First-principles data

| formula | functional | remark | cv (harmonic, 100 K) [J/(g K)] | cv (harmonic, 150 K) [J/(g K)] | cv (harmonic, 200 K) [J/(g K)] | cv (harmonic, 250 K) [J/(g K)] | cv (harmonic, 300 K) [J/(g K)] | cv (harmonic, 400 K) [J/(g K)] |
|---|---|---|---|---|---|---|---|---|
| amorphous Al54Hf46 oxynitride with 31% N | r²SCAN+rVV10 | a learned potential made the glass | 0.132 | 0.207 | 0.271 | 0.323 | 0.362 | 0.416 |